Formula & Symmetry & Case & Method & Result \\
\hline
Ca2TiSnPN3 & Pm & -1.2% biaxial strain in the (001) plane & HSE & calculated smallest valence-to-conduction band gap at the same k-point 0.873 eV; energy relative to the unstrained structure 3.184 meV per atom; avg. in-plane stress (+ = tension) -2.741 GPa \\
Sr3Mg2Li2As4 & P-3m1 & - & HSE & me* 0.38 m0 \\